Compound, Space group, Method, Intensity reflection coefficient at 450 nm [%], Intensity reflection coefficient at 550 nm [%], Intensity reflection coefficient at 633 nm [%], Intensity reflection coefficient at 650 nm [%]
Ti-Nb-Zn-In compound TiNbZnIn, No. 47, r2SCAN, 48, 50, 50, 51
Zn-Ga compound Zn3Ga7, No. 12, r2SCAN, 87, 85, 86, 86